Calculated properties

With DFT-r2SCAN, we obtain for Cd1 Pb3 S4 [No. 123] a calculated band gap of 0.4 eV.